Computed values

crystal, space group, case, theory, remark, result
HfZrO4, Pc, "C on O's site next to La on Zr's site, an ordered alloy, in its lowest form at each charge", hybrid DFT (HSE06), the supercell may bias an open shell's anisotropy; a charge isn't stable at this strain; not checked against measurements, "ΔE_form (+2% biaxial strain, (001) plane, q = 0) -448 meV; formation energy relative to the unstrained crystal at +1% strain under [100] uniaxial stress, defect charge 0 -95 meV"
beta-Ga2O3, C2/m, "Ti on Ga's site next to Zn on Ga's site, in its lowest form at each charge", hybrid DFT (HSE06), the supercell may bias an open shell's anisotropy; a charge isn't stable at this strain; not checked against measurements, "formation energy at +2% (001) biaxial strain relative to the unstrained crystal, charge state -1, Fermi level at the valence band maximum -325 meV"